Calculations on Mn substituting for Cu at the Σ5 (310)[001] symmetric tilt grain boundary in θ-CuAl2 (2.2 solute atoms per nm²) with GGA-PBEsol (remark: may include another fault beside the boundary; the solute's site lies off the boundary plane; the functionals differ on the solute's moment) yield a manganese solute magnetic moment of 1.39 μB.